Computed values

When orthorhombic SiNBr [Pca21] (carriers: electrons) is calculated with hybrid DFT (HSE06), the least vertical distance from the electrons' band to the next, near its edge, in HSE06 is 0.42 eV and the least vertical distance from the electrons' band to the next, near its edge, in HSE06, up to 5 eV is 0.42 eV.